Within r2SCAN + SOC, tetragonal FeGa₂Pt₉ (P4/mmm, #123) is found to have a magneto-crystalline anisotropy energy density K_MCA of 0.61 MJ/m³ and a MCA energy of 0.68 meV per magnetic atom.
RbCrSnO4 (Pm) was studied in r2SCAN + SOC, where its magneto-crystalline anisotropy energy density K_MCA equals 0.097 MJ/m³ and its MCA energy equals 0.066 meV per magnetic atom.